Relaxed structures from a DFT study of an O vacancy near the interface of ZrO2/SiO2 on Si(001)

They can include metastable forms and reference structures, such as a clean host or a free molecule. Learned potentials proposed many of the starting structures, and made any amorphous part.

A periodic cell (H4O129Si122Zr33, charge +2), relaxed in r2SCAN:
288
Lattice="10.8885 0 0 0 10.8885 0 1.0815 -0.3679 38.1182" pbc="T T T"
O 2.892 2.742 0.097
O 8.332 8.103 0.174
Si 4.049 3.885 0.327
Si 9.471 9.262 0.299
Si 1.641 1.739 0.439
Si 2.018 7.063 0.408
Si 4.118 9.388 0.43
Si 7.217 6.971 0.533
Si 7.511 1.814 0.645
Si 9.188 3.583 0.634
Si 2.856 0.058 1.635
Si 0.257 8.156 1.574
Si 8.497 0.019 1.745
Si 5.681 2.809 1.705
Si 8.329 5.394 1.831
Si 3.037 5.48 1.756
Si 5.647 8.203 1.761
Si 0.131 2.774 1.855
Si 4.283 1.391 3.011
Si 9.801 6.805 3.031
Si 1.55 9.547 3.023
Si 1.57 4.167 3.098
Si 7.044 9.578 3.075
Si 9.809 1.307 3.208
Si 6.945 4.125 3.201
Si 4.361 6.818 3.158
Si 5.647 0.04 4.413
Si 2.94 2.751 4.407
Si 2.93 8.205 4.412
Si 8.418 8.178 4.399
Si 0.276 -0.036 4.517
Si 8.373 2.717 4.463
Si 0.231 5.502 4.472
Si 5.661 5.486 4.571
Si 1.621 1.385 5.82
Si 7.003 1.376 5.807
Si 4.267 4.094 5.83
Si 9.75 4.103 5.805
Si 1.588 6.86 5.81
Si 7.075 6.853 5.84
Si 9.752 9.513 5.82
Si 4.301 9.557 5.793
Si 8.381 0.012 7.141
Si 2.969 0.032 7.189
Si 0.231 2.743 7.163
Si 5.656 2.744 7.164
Si 2.929 5.487 7.163
Si 8.411 5.463 7.193
Si 0.224 8.175 7.189
Si 5.679 8.208 7.17
Si 9.734 1.376 8.507
Si 1.58 4.131 8.521
Si 7.016 4.097 8.527
Si 4.312 6.824 8.523
Si 1.587 9.543 8.529
Si 7.047 9.564 8.533
Si 4.334 1.393 8.552
Si 9.763 6.823 8.565
Si 5.714 0.04 9.899
Si 11.074 -0.005 9.86
Si 8.365 2.723 9.882
Si 2.975 2.8 9.864
Si 5.667 5.461 9.892
Si 11.118 5.46 9.914
Si 2.968 8.195 9.887
Si 8.387 8.195 9.906
Si 1.581 1.397 11.103
Si 9.704 4.102 11.224
Si 4.373 9.55 11.227
Si 7.046 1.374 11.319
Si 4.336 4.119 11.303
Si 1.603 6.836 11.251
Si 7.01 6.834 11.251
Si 9.724 9.554 11.3
Si 2.989 0.103 12.43
Si 11.079 2.673 12.463
Si 2.983 5.526 12.636
Si 8.364 5.484 12.602
Si 11.127 8.191 12.612
Si 8.348 -0.021 12.732
Si 5.697 2.743 12.689
Si 5.7 8.195 12.663
Si 1.545 4.055 13.745
Si 1.69 9.624 13.774
Si 4.3 1.325 13.965
Si 9.805 1.345 13.964
Si 7.04 4.14 14.05
Si 9.751 6.836 13.972
Si 4.276 6.925 14.078
Si 7.017 9.5 14.189
Si 2.641 2.528 15.094
Si 10.959 5.202 15.108
Si 0.581 0.203 15.191
Si 8.752 2.999 15.218
Si 3.299 8.777 15.241
Si 5.88 5.775 15.338
Si 5.107 10.411 15.277
Si 8.25 7.867 15.494
O 1.59 1.404 15.664
O 9.868 4.106 15.739
O 7.076 6.781 15.819
H 0.86 5.83 16.193
O 3.082 3.352 16.433
O 8.176 2.238 16.553
O 11.211 10.252 16.59
H 5.376 -0.048 16.682
O 2.499 8.632 16.708
O 5.155 5.386 16.753
O 8.911 8.131 16.996
Si 1.298 9.355 17.538
Si 2.605 3.409 17.97
O 6.483 3.544 18.037
O 10.026 5.942 18.032
Si 7.885 2.736 18.053
O 1.081 4.002 18.103
Si 5.32 4.658 18.166
Si 9.795 7.536 18.219
O 11.238 8.263 18.271
O 2.676 1.925 18.594
O 9.242 3.496 18.568
Si 10.517 4.523 18.649
O 3.83 4.231 18.682
O 1.993 10.257 18.7
O 7.544 1.49 19.006
O 5.928 5.613 19.344
Si 2.07 0.761 19.501
O 9.031 7.774 19.677
O 0.567 1.251 19.914
O 6.666 10.106 20.04
O 10.759 4.777 20.237
Si 7.557 0.566 20.302
O 9.132 0.232 20.581
Si 6.38 5.203 20.838
O 2.948 0.576 20.86
Si 10.426 1.021 21.105
O 7.838 4.579 21.135
Si 9.208 8.018 21.265
Zr 5.971 8.798 21.319
O 5.312 4.139 21.485
O 6.342 6.656 21.586
O 7.057 1.252 21.681
O 10.372 8.978 21.683
Zr 9.747 4.484 21.822
O 3.274 5.751 21.764
O 10.067 2.41 21.942
O 9.351 6.614 22.136
O 4.135 8.227 22.054
O 7.842 8.583 22.071
O 2.855 3.146 22.191
Si 3.921 4.346 22.239
O 1.536 7.641 22.305
O 11.138 0.301 22.391
Si 3.014 7.152 22.506
O 5.37 10.283 22.632
Zr 3.142 1.015 22.755
O 11.327 4.844 23.198
Zr 0.702 9.228 23.22
Zr 7.586 6.632 23.375
O 2.6 9.965 23.381
Zr 6.587 0.852 23.562
O 4.873 1.924 23.66
O 1.646 1.819 23.846
O 3.892 4.545 23.911
O 6.475 5.01 23.925
Zr 10.454 1.539 24
O 8.878 4.887 24.014
O 8.433 1.983 24.069
Zr 1.874 3.837 24.188
O 3.34 7.148 24.184
O 5.889 7.599 24.159
Zr 4.45 9.178 24.216
Zr 10.459 6.053 24.78
O 8.745 7.482 24.845
O 11.503 7.858 24.838
O 10.678 10.618 24.851
O 6.252 10.139 24.964
Zr 7.556 3.615 25.098
Zr 5.032 5.913 25.089
O 3.722 0.298 25.243
O 10.986 3.111 25.294
O 6.59 1.676 25.608
O 1.391 5.463 25.581
Zr 4.545 2.206 25.789
O 2.72 3.051 26.003
O 5.634 4.015 26.041
Zr 2.157 7.283 26.192
O 3.732 8.723 26.168
O 6.716 6.311 26.435
O 8.62 9.796 26.627
O 3.787 5.942 26.72
O 9.811 6.04 26.684
Zr 6.814 -0.194 26.826
Zr 8.323 7.623 26.839
Zr 10.55 10.412 26.91
O 8.034 3.744 27.02
Zr 3.064 10.459 27.044
O 1.502 0.814 27.095
O 9.959 1.48 27.113
Zr 0.935 2.772 27.145
O 1.322 9.134 27.068
O 4.753 0.897 27.481
O 6.49 8.865 27.694
Zr 6.54 4.937 27.959
O 10.036 7.996 28.111
O 7.281 1.202 28.287
O 10.412 3.951 28.28
O 1.926 6.825 28.294
Zr 8.945 2.49 28.511
O 2.195 3.749 28.521
O 4.944 3.667 28.531
Zr 3.405 5.407 28.692
O 8.069 6.229 28.651
Zr 10.007 5.911 28.816
O 5.228 6.373 29.034
O 2.795 9.665 29.085
O 10.575 10.374 29.069
Zr 0.835 8.556 29.184
Zr 5.601 1.898 29.298
O 7.396 3.615 29.532
Zr 5.802 8.306 29.517
O 11.539 1.92 29.663
O 5.463 10.536 29.856
O 3.702 1.507 29.977
Zr 2.256 2.837 30.347
O 11.043 6.973 30.29
O 9.043 1.82 30.486
O 7.394 8.187 30.568
O 3.195 4.721 30.713
Zr 3.668 10.368 30.689
Zr 10.758 0.461 30.839
O 9.719 4.548 30.947
O 4.467 8.473 31.076
O 11.689 9.413 31.146
O 5.818 2.686 31.333
Zr 7.986 3.368 31.439
O 1.987 0.902 31.785
O 1.252 3.642 32.043
Si 7.645 8.403 32.141
Si 10.697 4.408 32.229
O 7.149 4.99 32.267
O 2.436 7.249 32.406
Zr 11.109 7.865 32.376
O 9.118 7.917 32.453
O 7.287 9.942 32.51
O 9.61 0.318 32.556
Zr 2.603 5.299 32.666
O 11.27 5.793 32.817
O 7.236 1.646 32.94
Si 5.64 2.207 32.873
O 3.334 9.926 32.903
O 4.309 1.284 32.951
O 6.464 7.584 32.983
O 4.731 5.912 33.116
Si 8.151 0.234 33.202
Si 2.825 0.558 33.159
Zr 4.14 8.019 33.18
O 9.797 3.492 33.26
Si 6.379 5.923 33.314
O 5.457 3.341 34.028
O 11.171 8.744 34.138
O 2.01 0.83 34.478
O 2.493 5.18 34.608
O 7.163 5.823 34.725
O 8.045 0.034 34.797
Si 9.966 3.381 34.948
O 3.432 7.591 34.972
O 11.492 2.849 35.279
O 8.742 2.439 35.384
O 9.599 4.865 35.443
O 9.264 7.428 35.415
O 3.462 2.638 35.488
Si 5.074 2.883 35.605
Si 2.455 6.435 35.65
Si 10.746 8.126 35.578
O 6.12 1.607 35.711
Si 1.97 1.972 35.655
Si 8.477 6.035 35.694
Si 7.724 1.246 35.835
O 11.828 6.952 35.846
O 5.445 3.88 36.82
O 10.825 9.202 36.801
O 1.917 1.246 37.086
O 2.873 5.894 37.105
O 7.874 5.972 37.184
O 8.095 0.81 37.309
H 5.842 9.587 37.327
H 10.692 3.622 37.392
O 4.112 7.89 38.047

A periodic cell (H4O129Si122Zr33), relaxed in r2SCAN:
288
Lattice="10.8885 0 0 0 10.8885 0 1.0815 -0.3679 38.1182" pbc="T T T"
O 2.845 2.726 0.16
O 8.321 8.112 0.22
Si 4.02 3.856 0.284
Si 9.466 9.267 0.288
Si 1.589 1.721 0.429
Si 2.002 7.044 0.401
Si 4.1 9.383 0.437
Si 7.204 6.971 0.524
Si 7.491 1.802 0.569
Si 9.172 3.579 0.62
Si 2.825 0.049 1.634
Si 0.242 8.144 1.569
Si 8.473 0.025 1.718
Si 5.664 2.787 1.664
Si 3.027 5.457 1.738
Si 8.306 5.382 1.824
Si 5.63 8.193 1.763
Si 0.096 2.76 1.862
Si 4.269 1.379 2.992
Si 9.783 6.792 3.023
Si 1.529 9.53 3.022
Si 1.555 4.153 3.085
Si 4.338 6.8 3.148
Si 7.032 9.575 3.062
Si 9.774 1.295 3.204
Si 6.918 4.101 3.179
Si 5.627 0.028 4.402
Si 2.924 2.736 4.394
Si 2.91 8.186 4.409
Si 8.4 8.167 4.388
Si 8.343 2.704 4.46
Si 0.213 5.485 4.462
Si 0.248 10.837 4.509
Si 5.64 5.466 4.557
Si 1.601 1.37 5.808
Si 6.978 1.36 5.805
Si 4.246 4.078 5.824
Si 9.729 4.088 5.797
Si 1.566 6.842 5.807
Si 7.055 6.836 5.827
Si 4.284 9.541 5.785
Si 9.731 9.497 5.817
Si 8.359 -0.006 7.139
Si 2.947 0.016 7.181
Si 0.211 2.726 7.156
Si 5.633 2.727 7.163
Si 8.39 5.448 7.187
Si 2.908 5.468 7.161
Si 5.66 8.19 7.162
Si 11.091 8.157 7.187
Si 4.311 1.376 8.55
Si 9.714 1.358 8.503
Si 1.558 4.112 8.519
Si 6.997 4.08 8.524
Si 4.293 6.806 8.519
Si 1.568 9.526 8.525
Si 7.025 9.544 8.532
Si 9.742 6.805 8.564
Si 5.691 0.022 9.898
Si 11.054 -0.023 9.859
Si 8.345 2.705 9.881
Si 2.952 2.781 9.866
Si 5.647 5.443 9.891
Si 11.095 5.44 9.915
Si 2.948 8.177 9.885
Si 8.365 8.174 9.908
Si 1.559 1.378 11.107
Si 9.682 4.081 11.23
Si 1.583 6.817 11.25
Si 4.351 9.532 11.229
Si 7.025 1.357 11.319
Si 4.315 4.101 11.305
Si 6.988 6.811 11.257
Si 9.704 9.534 11.299
Si 2.965 0.083 12.435
Si 11.059 2.653 12.471
Si 2.963 5.511 12.64
Si 8.337 5.456 12.614
Si 11.108 8.171 12.613
Si 8.328 -0.04 12.731
Si 5.676 2.726 12.694
Si 5.679 8.178 12.665
Si 1.529 4.038 13.752
Si 1.668 9.605 13.782
Si 4.278 1.308 13.967
Si 9.783 1.323 13.969
Si 9.732 6.813 13.97
Si 7.012 4.116 14.073
Si 4.254 6.913 14.084
Si 7 9.48 14.192
Si 2.625 2.513 15.108
Si 10.938 5.182 15.113
Si 0.558 0.181 15.202
Si 8.728 2.965 15.237
Si 3.277 8.767 15.256
Si 5.091 10.396 15.278
Si 5.849 5.763 15.355
Si 8.24 7.845 15.499
O 1.568 1.387 15.653
O 9.845 4.084 15.723
O 7.059 6.764 15.808
H 0.84 5.812 16.193
O 3.062 3.325 16.448
O 8.182 2.193 16.572
O 11.198 10.242 16.602
H 5.364 -0.059 16.68
O 2.486 8.64 16.721
O 5.109 5.413 16.766
O 8.91 8.105 16.986
Si 1.285 9.356 17.571
O 6.486 3.571 17.944
Si 2.592 3.384 17.996
O 10.027 5.923 18.025
Si 7.867 2.734 18.066
O 1.071 3.988 18.108
Si 5.313 4.66 18.173
Si 9.783 7.514 18.232
O 11.225 8.247 18.267
O 2.665 1.902 18.614
O 9.235 3.485 18.553
O 3.828 4.209 18.681
Si 10.509 4.511 18.681
O 1.976 10.258 18.724
O 7.459 1.532 19.04
O 5.932 5.594 19.345
Si 2.068 0.753 19.562
O 9.001 7.757 19.662
O 0.567 1.251 19.949
O 6.64 10.115 20.043
Si 7.531 0.573 20.324
O 10.75 4.77 20.252
O 9.12 0.255 20.51
O 2.948 0.569 20.904
Si 6.39 5.215 20.856
Si 10.392 1.025 21.12
O 7.843 4.571 21.114
Si 9.209 8.02 21.256
Zr 5.973 8.829 21.375
O 5.314 4.161 21.497
O 6.371 6.68 21.569
O 10.406 8.964 21.594
O 7.075 1.232 21.719
O 3.276 5.756 21.744
O 10.037 2.417 21.939
Zr 9.741 4.479 21.868
O 4.125 8.237 21.971
O 9.342 6.619 22.121
O 7.87 8.614 22.077
O 2.883 3.14 22.211
Si 3.921 4.362 22.26
O 1.538 7.647 22.263
O 11.043 0.28 22.41
Si 3.018 7.169 22.473
O 5.331 10.327 22.655
Zr 3.186 1.019 22.824
O 11.323 4.82 23.209
Zr 0.683 9.217 23.199
Zr 7.601 6.656 23.396
O 2.572 9.954 23.374
Zr 6.592 0.864 23.626
O 4.907 1.972 23.698
O 1.628 1.801 23.819
O 3.878 4.589 23.916
O 6.486 5.033 23.918
Zr 10.442 1.53 24.046
O 8.878 4.882 24.001
O 8.425 1.999 24.086
O 3.349 7.19 24.143
O 5.894 7.637 24.12
Zr 1.875 3.821 24.224
Zr 4.434 9.206 24.237
Zr 10.445 6.023 24.827
O 11.481 7.833 24.791
O 10.648 10.598 24.843
O 8.744 7.469 24.87
O 6.255 10.147 24.978
Zr 7.54 3.627 25.131
Zr 5.045 5.941 25.084
O 3.736 0.307 25.189
O 10.997 3.093 25.327
O 1.398 5.463 25.573
O 6.606 1.677 25.655
Zr 4.559 2.208 25.863
O 2.725 3.023 25.994
O 5.617 4.022 26.03
Zr 2.153 7.298 26.151
O 3.737 8.738 26.154
O 6.715 6.286 26.442
O 8.606 9.766 26.643
O 3.78 5.994 26.652
O 9.795 6.004 26.708
Zr 6.804 -0.217 26.879
Zr 8.315 7.596 26.888
Zr 10.529 10.408 26.919
O 1.487 0.784 27.009
O 8.018 3.748 27.038
O 1.305 9.116 27.024
Zr 3.05 10.455 27.041
O 9.935 1.461 27.136
Zr 0.936 2.738 27.227
O 4.739 0.858 27.481
O 6.482 8.838 27.712
Zr 6.523 4.905 28.006
O 10.002 7.95 28.145
O 1.915 6.845 28.222
O 7.283 1.145 28.333
O 10.404 3.934 28.308
O 4.925 3.638 28.532
O 2.24 3.759 28.457
Zr 8.922 2.476 28.567
Zr 3.384 5.441 28.645
O 8.042 6.187 28.686
Zr 9.98 5.87 28.892
O 5.224 6.374 29.01
O 2.827 9.667 29.031
O 10.623 10.335 29.031
Zr 0.859 8.521 29.152
Zr 5.625 1.891 29.401
O 11.703 1.9 29.517
O 7.323 3.482 29.563
Zr 5.787 8.315 29.557
O 5.442 10.527 29.871
O 3.706 1.51 30.009
O 11.075 6.947 30.283
Zr 2.306 2.917 30.35
O 9.21 1.833 30.468
O 2.985 4.975 30.577
O 7.398 8.191 30.567
Zr 3.627 10.373 30.698
Zr 10.851 0.475 30.781
O 9.647 4.584 30.931
O 4.439 8.484 31.086
O 0.938 9.364 31.075
O 5.745 2.673 31.411
Zr 7.893 3.279 31.591
O 1.899 0.889 31.757
O 1.175 3.638 31.961
Si 7.71 8.423 32.137
Si 10.656 4.455 32.18
O 7.136 5.02 32.262
Zr 11.174 7.862 32.344
O 2.452 7.217 32.44
O 9.175 7.873 32.412
O 9.851 0.101 32.495
O 7.438 9.974 32.479
Si 4.593 2.914 32.617
Zr 2.631 5.175 32.661
O 7.756 1.725 32.794
O 11.28 5.801 32.8
O 3.269 9.94 32.898
O 4.116 1.366 33.022
O 6.518 7.627 32.988
Si 8.365 0.269 33.109
O 4.756 5.971 33.138
Si 2.711 0.563 33.157
Zr 4.08 8.011 33.184
O 9.809 3.571 33.282
Si 6.402 5.972 33.307
O 5.36 3.434 34.02
O 11.214 8.716 34.142
O 1.872 0.8 34.485
O 2.462 5.19 34.624
O 8.209 0.093 34.729
O 7.186 5.85 34.727
Si 9.985 3.443 34.941
O 3.406 7.613 35.025
O 11.498 2.893 35.314
O 8.773 2.526 35.45
O 9.258 7.474 35.448
O 3.454 2.548 35.53
Si 5.075 2.85 35.522
O 9.638 4.922 35.482
Si 1.937 1.947 35.644
Si 2.438 6.44 35.65
Si 10.759 8.133 35.571
Si 7.768 1.277 35.738
O 6.167 1.626 35.656
Si 8.489 6.066 35.684
O 11.815 6.96 35.925
O 5.404 3.821 36.802
O 10.82 9.214 36.81
O 1.863 1.23 37.099
O 2.861 5.879 37.115
O 8.096 0.809 37.242
O 7.869 5.991 37.183
H 5.83 9.586 37.343
H 10.736 3.655 37.416
O 4.098 7.88 38.077

A periodic cell (H4O129Si122Zr33, charge +2), relaxed in r2SCAN:
288
Lattice="10.8885 0 0 0 10.8885 0 1.0815 -0.3679 38.1182" pbc="T T T"
O 2.841 2.739 0.21
Si 4.02 3.862 0.258
O 8.325 8.12 0.268
Si 9.471 9.269 0.26
Si 1.584 1.725 0.409
Si 2.009 7.04 0.362
Si 4.109 9.391 0.412
Si 7.496 1.807 0.534
Si 7.208 6.968 0.502
Si 9.183 3.588 0.594
Si 2.833 0.053 1.631
Si 0.251 8.143 1.57
Si 8.474 0.033 1.715
Si 5.671 2.79 1.666
Si 3.028 5.461 1.743
Si 8.316 5.378 1.823
Si 5.633 8.198 1.759
Si 0.091 2.765 1.864
Si 4.273 1.384 2.978
Si 9.789 6.793 3.006
Si 1.533 9.534 3.009
Si 7.037 9.577 3.045
Si 1.557 4.154 3.07
Si 4.339 6.808 3.135
Si 9.771 1.3 3.198
Si 6.922 4.105 3.171
Si 5.632 0.033 4.404
Si 2.927 2.737 4.401
Si 2.911 8.194 4.416
Si 8.403 8.168 4.392
Si 8.344 2.71 4.471
Si 0.213 5.484 4.466
Si 0.249 10.839 4.51
Si 5.639 5.468 4.557
Si 1.599 1.371 5.802
Si 6.979 1.361 5.803
Si 4.249 4.082 5.82
Si 9.732 4.092 5.796
Si 1.568 6.841 5.8
Si 7.054 6.837 5.818
Si 4.288 9.548 5.778
Si 9.735 9.498 5.812
Si 8.36 -0.006 7.15
Si 2.948 0.018 7.19
Si 0.212 2.727 7.168
Si 5.634 2.729 7.174
Si 2.908 5.469 7.172
Si 8.388 5.451 7.196
Si 5.66 8.192 7.17
Si 11.091 8.158 7.195
Si 9.713 1.36 8.505
Si 1.559 4.112 8.523
Si 6.997 4.082 8.527
Si 4.295 6.809 8.519
Si 1.569 9.527 8.524
Si 7.025 9.543 8.534
Si 4.309 1.379 8.551
Si 9.74 6.808 8.563
Si 5.69 0.024 9.912
Si 11.054 -0.023 9.872
Si 8.345 2.705 9.9
Si 2.951 2.782 9.884
Si 5.647 5.445 9.907
Si 11.094 5.443 9.927
Si 2.949 8.179 9.899
Si 8.364 8.173 9.924
Si 1.56 1.374 11.113
Si 9.682 4.085 11.235
Si 4.354 9.529 11.233
Si 7.022 1.356 11.327
Si 4.316 4.101 11.314
Si 1.583 6.819 11.252
Si 6.988 6.812 11.266
Si 9.702 9.535 11.305
Si 2.965 0.082 12.46
Si 11.061 2.653 12.493
Si 8.336 5.453 12.641
Si 11.106 8.168 12.629
Si 8.325 -0.043 12.748
Si 5.676 2.727 12.715
Si 2.961 5.513 12.654
Si 5.68 8.18 12.688
Si 1.527 4.045 13.759
Si 1.667 9.596 13.788
Si 4.279 1.307 13.983
Si 9.782 1.317 13.972
Si 9.734 6.81 13.981
Si 7.01 4.112 14.088
Si 4.246 6.919 14.089
Si 6.999 9.481 14.206
Si 2.621 2.523 15.132
Si 10.944 5.184 15.145
Si 0.556 0.173 15.229
Si 8.728 2.952 15.27
Si 3.273 8.77 15.287
Si 5.097 10.405 15.307
Si 5.838 5.763 15.386
Si 8.247 7.844 15.527
O 1.56 1.389 15.637
O 9.849 4.076 15.709
O 7.059 6.763 15.789
H 0.854 5.816 16.214
O 3.052 3.336 16.456
O 8.186 2.172 16.585
O 11.202 10.227 16.607
H 5.383 -0.048 16.702
O 2.479 8.632 16.73
O 5.085 5.435 16.779
O 8.916 8.102 16.994
Si 1.283 9.348 17.604
O 6.491 3.593 17.878
Si 2.585 3.383 18.019
O 10.024 5.913 18.004
Si 7.855 2.738 18.082
O 1.065 3.989 18.102
Si 5.313 4.662 18.186
Si 9.78 7.498 18.256
O 11.223 8.232 18.27
O 9.232 3.483 18.538
O 2.66 1.89 18.599
O 3.831 4.201 18.684
Si 10.504 4.51 18.699
O 1.981 10.259 18.727
O 7.407 1.557 19.053
O 5.946 5.586 19.343
Si 2.072 0.755 19.581
O 8.989 7.743 19.663
O 0.57 1.252 19.948
O 6.634 10.114 20.033
Si 7.52 0.571 20.326
O 10.747 4.783 20.255
O 9.118 0.274 20.461
O 2.96 0.569 20.905
Si 6.397 5.218 20.866
Si 10.38 1.029 21.112
O 7.849 4.566 21.1
Si 9.207 8.023 21.261
Zr 5.971 8.839 21.387
O 5.316 4.164 21.492
O 6.381 6.688 21.562
O 10.416 8.964 21.558
O 7.085 1.219 21.728
O 3.278 5.754 21.735
O 10.03 2.424 21.924
Zr 9.736 4.48 21.886
O 4.123 8.237 21.951
O 9.34 6.623 22.122
O 7.876 8.627 22.079
O 2.889 3.137 22.207
Si 3.924 4.363 22.259
O 1.536 7.647 22.25
O 11.012 0.275 22.404
Si 3.016 7.169 22.462
O 5.319 10.337 22.657
Zr 3.195 1.022 22.838
O 11.326 4.825 23.203
Zr 0.681 9.214 23.186
Zr 7.602 6.668 23.403
O 2.565 9.954 23.365
Zr 6.592 0.863 23.637
O 4.912 1.98 23.704
O 1.62 1.799 23.805
O 3.877 4.593 23.912
O 6.487 5.041 23.91
Zr 10.437 1.527 24.043
O 8.879 4.883 23.992
O 8.422 2.004 24.083
O 3.348 7.194 24.132
O 5.891 7.646 24.108
Zr 1.875 3.821 24.218
Zr 4.425 9.209 24.236
Zr 10.446 6.023 24.827
O 11.481 7.831 24.779
O 10.648 10.596 24.837
O 8.748 7.473 24.87
O 6.248 10.147 24.98
Zr 7.538 3.63 25.127
Zr 5.043 5.945 25.076
O 3.728 0.312 25.177
O 10.994 3.097 25.317
O 1.398 5.462 25.571
O 6.607 1.677 25.661
Zr 4.56 2.215 25.868
O 2.722 3.022 25.985
O 5.616 4.027 26.022
Zr 2.149 7.299 26.141
O 3.734 8.74 26.149
O 6.715 6.285 26.433
O 3.779 5.996 26.646
O 8.603 9.767 26.639
O 9.792 6.001 26.706
Zr 6.799 -0.222 26.879
Zr 8.311 7.598 26.886
Zr 10.524 10.41 26.909
O 1.482 0.788 27.006
O 8.014 3.746 27.036
O 1.299 9.116 27.015
Zr 3.043 10.459 27.031
O 9.93 1.464 27.125
Zr 0.929 2.741 27.213
O 4.733 0.854 27.478
O 6.487 8.825 27.708
Zr 6.519 4.904 27.996
O 9.998 7.946 28.143
O 1.907 6.841 28.215
O 7.279 1.139 28.332
O 10.399 3.931 28.307
O 4.921 3.625 28.516
O 2.236 3.755 28.451
Zr 8.917 2.472 28.558
Zr 3.376 5.441 28.629
O 8.037 6.183 28.683
Zr 9.974 5.868 28.881
O 5.217 6.366 29.006
O 2.82 9.659 29.019
O 10.618 10.333 29.025
Zr 0.855 8.52 29.138
Zr 5.621 1.887 29.388
O 11.694 1.897 29.518
Zr 5.791 8.304 29.548
O 7.316 3.477 29.558
O 5.434 10.51 29.856
O 3.705 1.503 30.014
Zr 2.302 2.91 30.336
O 11.068 6.948 30.285
O 9.197 1.827 30.468
O 2.984 4.972 30.571
O 7.4 8.186 30.567
Zr 3.62 10.362 30.68
Zr 10.845 0.472 30.77
O 9.641 4.574 30.936
O 4.439 8.474 31.086
O 0.942 9.361 31.067
O 5.748 2.661 31.411
Zr 7.888 3.27 31.576
O 1.896 0.886 31.757
O 1.18 3.636 31.958
Si 7.708 8.427 32.133
Si 10.658 4.45 32.176
O 7.14 5.014 32.266
Zr 11.167 7.854 32.312
O 2.449 7.217 32.438
O 9.171 7.879 32.428
O 9.854 0.094 32.496
O 7.431 9.977 32.478
Si 4.59 2.918 32.603
Zr 2.632 5.175 32.634
O 7.764 1.733 32.817
O 11.278 5.798 32.798
O 3.28 9.943 32.898
O 4.106 1.384 33.048
O 6.517 7.627 32.988
Si 8.367 0.268 33.099
Si 2.712 0.562 33.148
O 4.755 5.969 33.135
Zr 4.083 8.013 33.159
O 9.823 3.564 33.291
Si 6.401 5.973 33.295
O 5.361 3.44 34.016
O 11.234 8.701 34.136
O 1.876 0.796 34.487
O 2.455 5.176 34.617
O 8.216 0.084 34.728
O 7.185 5.851 34.727
Si 9.992 3.439 34.935
O 3.413 7.611 35.028
O 11.5 2.892 35.341
O 8.789 2.522 35.478
Si 5.077 2.846 35.499
O 9.641 4.913 35.498
O 9.268 7.47 35.47
Si 10.776 8.119 35.548
Si 1.94 1.947 35.629
O 3.46 2.543 35.566
Si 2.444 6.435 35.619
Si 7.773 1.275 35.715
O 6.173 1.63 35.669
Si 8.494 6.06 35.663
O 11.83 6.96 35.959
O 5.406 3.819 36.798
O 10.82 9.21 36.802
O 1.861 1.231 37.101
O 2.877 5.867 37.1
O 8.085 0.798 37.237
O 7.874 5.99 37.179
H 5.837 9.594 37.322
H 10.78 3.692 37.416
O 4.104 7.885 38.09
